Computed values

Ca2Pd2In intermetallic in C2/c, monoclinic, (110) face; r²SCAN; surface energy σ 0.92 J m⁻²